Simulation summary

Calculations on In3Cu5O4 (Pm) with MACE-MPA-0 (machine-learned potential) (remark: without LO-TO splitting) yield a highest-frequency Γ mode without LO–TO splitting of 607 cm⁻¹. Calculations on tetragonal CrFeCo3Cu3 (P-4m2) with MACE-MPA-0 (machine-learned potential) (remark: without LO-TO splitting) yield a highest-frequency Γ mode without LO–TO splitting of 240 cm⁻¹. With PBEsol, we obtain for SrB6 (Pm-3m) (on the lattice of LaB6) (remark: doubtful: differences from other cells or methods may come from unequal k-meshes, smearings or other settings; without LO-TO splitting) a highest-frequency Γ mode without LO–TO splitting of 1281 cm⁻¹. Calculations on hexagonal VNb2CN2 (P-6m2) with MACE-MPA-0 (machine-learned potential) (remark: without LO-TO splitting) yield a highest-frequency Γ mode without LO–TO splitting of 549 cm⁻¹.